Computed values

Crystal; Space group; System; Theory; Remark; Substitution energy E_sub [eV]
CsTlTe; P3m1; Zn substituting for Tl, 1 in 9; GGA-PBEsol; doubtful; 0.64
Cu2NiAsS4; I-42m; silver-on-copper substitution (Ag_Cu), 1/8 substitution; r2SCAN+rVV10; -; 0.74
Ru3CoAl4; P4/mmm; nickel-on-cobalt substitution (Ni_Co), 1/4 substitution; optB86b-vdW; doubtful: it includes the strain energy of another functional's geometry; -0.24
LaFeAl4; Pmma; zinc-on-aluminum substitution (Zn_Al) (next to 6 Al, 2 Fe and 4 La), 1/16 substitution; HSE; -; 0.70
cubic ZrV2O7; Pa-3; gallium-on-zirconium substitution (Ga_Zr), 1/4 substitution; r²SCAN; -; 7.91
CaZnIn5; P4/mmm; Au substituting for Zn, 1 in 4; r²SCAN; -; -0.76
Y2Sc4Sn3O2; I4/mmm; arsenic-on-tin substitution (As_Sn) (8-fold site), 1/9 substitution; GGA-PBEsol; doubtful: it relaxed to a cell whose proportions differ from the given one's by over 8%; -1.21
TlSnBr3; Cmcm; sulfur-on-bromine substitution (S_Br) (4-fold site), 1/18 substitution; HSE; doubtful: it includes the strain energy of another functional's geometry; 1.68